Simulation summary

Formula & Symmetry & Case & Theory & Calculated Eg [eV] & observed \\
\hline
TaNb2MoW12 & Fmmm & at a pressure of 12 GPa & HSE06 hybrid DFT & 0.00 & - \\
AgSn4 & Ccce & - & HSE06 hybrid DFT & 0.00 & - \\
Ca2Ni6SiC & R-3m & - & PBEsol+DMFT & 0.00 & - \\
HfV3O6 & R-3 & -0.8% biaxial strain in the (0001) plane & HSE06 hybrid DFT & 2.37 & - \\
C6H6N4O2 & P-1 & -2% isotropic strain within the (100) plane & HSE06+D3(BJ) & 3.92 & - \\
SnGePb4 & P-3m1 & at a pressure of 3 GPa & HSE06 hybrid DFT & 0.00 & - \\
sphalerite-type CdTe & - & - & HSE06 hybrid DFT & 1.50 & band gap = 1.44 eV (β, 300 K) \\
PdAgZnGa & F-43m & - & HSE06 hybrid DFT & 0.00 & - \\
Cs2LiLuI6 & Fm-3m & - & DFT-LDA & 3.16 & - \\
rutile SnO2 & P4_2/mnm & - & DFT (PBEsol) & 0.92 & band gap = 3.6 eV (tetragonal) \\
RuCoAl2 & P4/mmm & - & WC & 0.00 & - \\
SiSe3 & P2_1/m & - & vdW-DF2 & 0.00 & - \\
Ni7Mg & Fm-3m & -1% isotropic strain within the (001) plane & PBEsol+DMFT & 0.00 & - \\
Ca2ScAsO6 & Fm-3m & - & MS-PBEl & 3.83 & - \\
rock-salt CdSe & - & uniaxial [001] strain of -0.75% & AM05 & 0.00 & unstrained CdSe (P63mc): band gap = 1.8 eV (0 K) \\
Hf3ZrS2Se6 & P3m1 & keeping the Hf3TiS2Se6 lattice & r²SCAN+D3(BJ) & 0.49 & - \\